## monoclinic Ag2ZnGeS4 [Pc]
BEEF-vdW results
enthalpy of formation: -0.44 eV/atom
observed: Ag2ZnGeS4 (phase not stated): formation enthalpy -449.2 kJ/mol (298.15 K, from equilibrium with GeS, GeS2 and ZnS, extrapolated from about 500 K, EMF of galvanic cells)